Computed values

a neutral Ge atom interacting with a neutral As atom in vacuum (lowest electronic state found, relative to the separate atoms) was studied in scalar-relativistic r²SCAN (remark: not checked against measurements), where its interaction energy (1.2 Å apart) equals 42.45 eV, its interaction energy (1.3 Å apart) equals 26.28 eV, its interaction energy (1.4 Å apart) equals 15.60 eV, its interaction energy (1.5 Å apart) equals 8.498 eV, its interaction energy (1.6 Å apart) equals 3.809 eV and its interaction energy (1.8 Å apart) equals -1.103 eV.